* AsH3 on clean Ru(0001), coverage 0.99 × 10¹⁴ cm⁻², molecular state: r2SCAN+rVV10 (remark: at best metastable, as a reacted form is lower in r2SCAN+rVV10) length of the shortest adsorbate-to-surface As-Ru bond 2.42 angstrom, largest As-H bond length change upon adsorption -0.007 angstrom
* AsH3 on clean RuAl(110), coverage 1.00 × 10¹⁴ cm⁻², molecular state: r2SCAN+rVV10 (remark: at best metastable, as a reacted form is lower in r2SCAN+rVV10) length of the shortest adsorbate-to-surface As-Ru bond 2.42 angstrom, largest As-H bond length change upon adsorption -0.005 angstrom